compound, symmetry, functional, remark, result
Ag₂Mg₈Sn, Imm2, DFT-r2SCAN, -, elastic stiffness constant C11 81.6 GPa; elastic stiffness constant C12 31.5 GPa; elastic stiffness constant C13 40.5 GPa; elastic stiffness constant C22 70.0 GPa; elastic stiffness constant C23 40.3 GPa; elastic stiffness constant C33 65.1 GPa
Ga₃Nb₄V, I4/mcm, DFT-r2SCAN, -, mean atomic volume 16.2 Å³ per atom
hexagonal Mg₂Ni, -, DFT-r2SCAN, -, mean Mg Bader volume 7.9 Å^3; mean Ni Bader volume 34.4 Å^3
Co4Ni7Rh, P-1, DFT-r2SCAN, -, site-resolved magnetic moment (Rh) 0.78 Bohr magnetons
N₆ScW₂Y, C2/c, DFT-r2SCAN, -, pressure derivative of the band gap 19.0 meV/GPa; theoretical derivative of the band gap with respect to ln V -2.22 eV; theoretical logarithmic volume derivative of the minimum direct bandgap -2.15 eV; inverse volume compressibility 117 GPa
Ag₃Sb₄V₂, P6₃/mmc, DFT-r2SCAN, -, mean atomic volume 21.3 Å³ per atom
CuPS, Pnma, DFT-r2SCAN, -, Fermi-level density of states 0.035 per eV per atom
CaCu₂Ge₂Mg₂, R3̄m, DFT-r2SCAN, -, interband imaginary permittivity ε″ at 3 eV 23; interband imaginary permittivity ε″ at 5 eV 7.0
Au₃La₂Zn₅, Ibam, DFT-r2SCAN, -, smallest zinc–zinc separation d_min 2.54 Å; closest Au–Zn contact distance 2.57 Å; closest La–Au contact distance 3.26 Å
Cs₄ErHo₃Se₈, R3̄m, r2SCAN+rVV10, -, me* (DOS) 1.1 mₑ; effective density of states for electrons at T = 300 K 3e+19 cm^-3; splitting between the lowest and second-lowest conduction bands 0.00 eV; hole eff. mass 0.71 mₑ; density-of-states mass md* for holes 1.5 mₑ; Nv at 300 K 4.6e+19 cm^-3
F₅HNa₆, C2/m, DFT-r2SCAN, -, average Bader charge of Na 0.88 e; average Bader charge of H -0.79 e; average Bader charge of F -0.90 e
LaNiO2, P4/mmm, r2SCAN+U, -, elastic stiffness constant C11 319 GPa; elastic stiffness constant C12 135 GPa; elastic stiffness constant C13 64.7 GPa; elastic stiffness constant C33 257 GPa; elastic stiffness constant C44 43.4 GPa; elastic stiffness constant C66 95.1 GPa
C₁₂H₂₃PSe, P1̄, r2SCAN+rVV10, -, mh* (14° from a) 13 mₑ; effective mass of holes at 18° to the c-axis 29 mₑ
CdLi₂O₂, P3̄m1, DFT-r2SCAN, -, mean atomic volume 10.1 Å³ per atom
monoclinic HoO₁₄P₅, C2/c, DFT-r2SCAN, -, electron band mass 0.55 mₑ
MoV, Cmmm, DFT-r2SCAN, -, shear modulus G 74.8 GPa; elastic modulus 203 GPa; Poisson's ratio 0.36; ρ 8.47 g/cm³; inverse volume compressibility 234 GPa; universal elastic anisotropy index 1.2
BaRh₅Sb₃, Cmcm, DFT-r2SCAN, -, bare conduction-electron plasma energy Ep 2.09 eV; lowest principal unscreened plasma frequency 1.60 eV; energy of the lowest plasmon mode 13.32 eV; −Re(ε)/Im(ε) at a wavelength of 633 nm 0.19; solar absorptance at zero transmittance 44 %; T_vis of a 10 nm film 27 %
AuBaSn₂, Cmcm, DFT-r2SCAN, -, average Bader charge of Ba 1.23 e; average Bader charge of Au -1.12 e; average Bader charge of Sn -0.05 e
HfMoZn4, F-43m, DFT-r2SCAN, "metallic, and in good metals electrons carry most of the heat", electronic contribution to the thermal conductivity at 300 K (Wiedemann–Franz law) 17 W/m·K; ratio of bulk modulus to shear modulus 1.64; longitudinal acoustic velocity 5.24 km/s; shear-wave speed cs 3.04 km/s; mean sound speed 3.38 km/s; θD 410 K; κ_min 1.0 W/m·K
MgIr4B4, P42/n, DFT-r2SCAN, -, mean Mg Bader volume 6.4 Å^3; mean Ir Bader volume 19.1 Å^3; mean B Bader volume 7.7 Å^3
BaLi₃MnN₃, R3̄, r2SCAN shifted to the HSE06 gap, -, ordinary index no at 589 nm (E ⊥ c) 2.86; refractive index along the c axis at 589 nm 2.48
MnNa₃Np₂Se₆, C2/m, r2SCAN+rVV10, -, closest Mn–Se contact distance 2.78 Å; closest Np–Se contact distance 2.87 Å; closest Na–Se contact distance 2.97 Å
C₁₃H₁₃BrO₄S, P1̄, DFT-HSE06, -, theoretical minimum direct band gap 4.48 eV; theoretical fundamental gap including spin–orbit effects 4.39 eV
La2Au4Ga3Ge, P-4m2, DFT-r2SCAN, -, compression modulus 101 GPa
C₆H₂₀CuN₄O₆, P1̄, r2SCAN+rVV10, -, total magnetic moment per atom 0.03 μ_B/atom
CuF₈Zn₂, P1̄, r2SCAN+rVV10 shifted to the HSE06 gap, -, n(589 nm) at 29° from the a axis 1.88; n at 589 nm along the indicatrix axis 39° from the crystallographic c axis 2.58; index of refraction at 29° to the b-axis for a wavelength of 589 nm 2.80
CaPd₉Ti₂, P4/mmm, DFT-r2SCAN, -, CIELAB lightness L* 82; redness (a*) 4; b* value 3; CIELAB chroma C* 6
GeLa₂Ru₂, C2/c, DFT-r2SCAN, -, interband imaginary permittivity ε″ at 3 eV 18; interband imaginary permittivity ε″ at 5 eV 8.5
AlCu₂Hf₂InNi₂, P4̄m2, DFT-r2SCAN, -, principal EFG component Vzz at the Ni site 0.84 ×10²¹ V/m²; ηQ(Ni) 0.61; modulus of the nickel nuclear quadrupole coupling e²Qq/h 3.27 MHz; highest zero-field quadrupole resonance frequency of the Ni nuclei 1.73 MHz; principal EFG component Vzz at the Cu site 1.12 ×10²¹ V/m²; ηQ(Cu) 0.54
Ta₈Ti, I4/mmm, DFT-r2SCAN, -, elastic stiffness constant C11 242 GPa; elastic stiffness constant C12 160 GPa; elastic stiffness constant C13 160 GPa; elastic stiffness constant C33 232 GPa; elastic stiffness constant C44 63.2 GPa; elastic stiffness constant C66 62.1 GPa
La₃MgN₆P₂, P3̄m1, DFT-r2SCAN, -, E_f -1.29 eV per atom
BrGeO₄Pa, C2/m, r2SCAN shifted to the HSE06 gap, -, static index of refraction (electronic only) 2.06; optical dielectric constant 4.26; 589 nm refractive index 2.15; optical anisotropy Δn in the long-wavelength limit 0.189; refractive-index anisotropy at 589 nm 0.233; reciprocal dispersive power 16